amorphous Ga65Zn35 oxide by r2SCAN meta-GGA (remark: a learned potential made the glass) => static dielectric constant 12.319
a-GeSbTeSe (atomic ratio Ge:Sb:Te:Se = 31:23:24:22) by r2SCAN meta-GGA (remark: a learned potential made the glass) => static dielectric constant 25.088
a-Hf–Si–Zr–O (27 at.% Hf, 3.3 at.% Si, 3 at.% Zr and 66.7 at.% O) by r2SCAN meta-GGA (remark: a learned potential made the glass) => static dielectric constant 17.888
a-GaGeTeSe (atomic ratio Ga:Ge:Te:Se = 11:31:10:48) by r2SCAN meta-GGA (remark: a learned potential made the glass) => static dielectric constant 15.470
a-Zn–Ga–Sn–In–O (13.4 at.% Zn, 12.6 at.% Ga, 9.8 at.% Sn, 4.9 at.% In and 59.3 at.% O) by r2SCAN meta-GGA (remark: a learned potential made the glass) => static dielectric constant 14.106
amorphous Ge16Se64Te20 by r2SCAN meta-GGA (remark: a learned potential made the glass) => static dielectric constant 12.383
amorphous Sn55Zn30In15 oxide by r2SCAN meta-GGA (remark: a learned potential made the glass) => static dielectric constant 15.788
a-Hf–Y–Ti–Zr–O (17.5 at.% Hf, 9.8 at.% Y, 4.9 at.% Ti, 2.8 at.% Zr and 65 at.% O) by r2SCAN meta-GGA (remark: a learned potential made the glass) => static dielectric constant 20.929
amorphous Ga29Sn28In22Zn21 oxide by r2SCAN meta-GGA (remark: a learned potential made the glass) => static dielectric constant 14.264
a-Al–Zn–Si–O (16 at.% Al, 15.2 at.% Zn, 9.9 at.% Si and 58.9 at.% O) by r2SCAN meta-GGA (remark: a learned potential made the glass) => static dielectric constant 8.024
an amorphous solid of 15.0% As, 10.0% Si, 75.0% Te by atoms by r2SCAN+rVV10 (remark: a learned potential made the glass) => static dielectric constant 31.1
a-Zr–Ti–O (30 at.% Zr, 3.3 at.% Ti and 66.7 at.% O) by r2SCAN meta-GGA (remark: a learned potential made the glass) => static dielectric constant 23.894